| formula | symmetry | case | functional | remark | result | experiment |
|---|---|---|---|---|---|---|
| BaSrHfTiO6 | Pmmm | -3% uniaxial strain along [001] | WC | - | computed E_g (direct) 2.313 eV | - |
| GaAlTe3 | Cm | - | HSE06@PBE | - | computed E_g (direct) 1.074 eV | - |
| V6AlSb | Pm-3 | on the lattice of Nb6AlSb | WC | - | near-Fermi-level density of states (DOS, window half-width ≈ 0.2 eV) 1.617 states/eV per atom | - |
| orthorhombic GeSi7 | Pmm2, No. 25 | external pressure of 2 GPa | DFT-PBE | - | computed E_g (direct) 0.615 eV | - |
| tetragonal lead zirconate titanate 50/50 | P4/mmm, No. 123 | - | r2SCAN+rVV10 | - | C33 326.6 GPa; C44 85.06 GPa | - |
| rhombohedral magnesium aluminum oxide Mg3Al2O6 | R3m, No. 160 | - | DFT-PBEsol | - | Debye temperature (elastic) 633.8 K | - |
| Cd6SSe5 | P3m1 | - | DFT-r2SCAN | - | formation energy per atom -0.77 eV per atom | - |
| orthorhombic silver hafnium molybdenum fluoride Ag2HfMoF12 | Cmmm, No. 65 | external pressure of 3 GPa | rev-vdW-DF2 | - | largest Ag–ligand distance in the first coordination shell 2.239 Å; relative change in volume ΔV/V_0 -11.53 % | - |
| FeSi-type ruthenium monosilicide | - | - | DFT-PBE | - | volume 13.3 Å^3/atom | - |
| fluorite hafnium(IV) oxide | - | - | HSE06@PBE | - | computed E_gap 5.59 eV | HfO2 (phase not stated): band gap = 5.8 eV |
| rhombohedral Cd2SeTe | R3m, No. 160 | - | HSE03 | - | computed E_gap 0.91 eV | - |
| cubic MoAg6 intermetallic | Fm-3m, No. 225 | uniaxially strained by -1.5% along [111] | DFT-PBEsol | - | a-axis lattice constant 8.040 Å; density 9.501 g/cm^3; mean nearest-neighbor separation 2.823 Å; shortest bond length from Ag to its first coordination sphere 2.823 Å; largest Ag–ligand distance in the first coordination shell 2.862 Å; mean transverse normal strain 0.558 % | - |
| trigonal Nb2Mo2CAs3 | P3m1, No. 156 | - | DFT-PBEsol | - | computed E_gap 0.00 eV | - |
| rhombohedral Cd2Zn3Se3Te2 | R3m, No. 160 | - | TPSS | doubtful: it includes the strain energy of another functional's geometry | formation energy per atom -0.50 eV per atom | - |
| trigonal Zn6SeTe5 | P3m1, No. 156 | - | Stillinger-Weber (force field) | - | volume 27.4 Å^3/atom | - |
| rhombohedral bismuth aluminum oxide BiAlO3 | R3m, No. 160 | biaxially strained by -3% in the (0001) plane | GLLB-SC | - | conduction-band effective mass 0.35 m_e | - |
| Sr2MnCoO6 | P4/mmm | - | DFT-PBE | - | near-Fermi-level density of states (DOS, window half-width ≈ 0.2 eV) 0.586 states/eV per atom; electron spin polarization in an energy window around E_F 7.77 %; max. atomic spin moment m_s 2.325 μB | - |
| TaS2 | - | sheet | DFT-PBEsol | - | near-Fermi-level density of states (DOS, window half-width ≈ 0.2 eV) 0.492 states/eV per atom; average in-plane Young's modulus Y_2D 103.0 N/m | - |
| hexagonal tungsten aluminum carbide W2AlC | P63/mmc, No. 194 | - | WC | doubtful: it includes the strain energy of another functional's geometry | formation energy per atom -0.03 eV per atom | - |
| rhombohedral MnSiCl6 | R3, No. 146 | - | rev-vdW-DF2 | - | volume 22.7 Å^3/atom | - |
| vanadium molybdenum oxide V2MoO8 | - | 2D form, +0.5% uniaxial strain along the shortest lattice vector | DFT-PBE | doubtful | VBM depth below vacuum 8.40 eV | - |
| rhombohedral indium aluminum tin oxide InAlSn2O6 | R3, No. 146 | +1% biaxial strain in (0001), no Poisson relaxation | DFT (LDA) | - | computed E_g (direct) 1.536 eV | - |
| monoclinic Sn2CdSeTe2 | P21/m, No. 11 | - | PET-OMat-S (machine-learned potential) | without LO-TO splitting | highest optical phonon frequency at Γ 138 cm⁻¹ | - |
| orthorhombic CoAuSn8 intermetallic | C222, No. 21 | - | DFT-PBEsol | - | near-Fermi-level density of states (DOS, window half-width ≈ 0.2 eV) 0.413 states/eV per atom | - |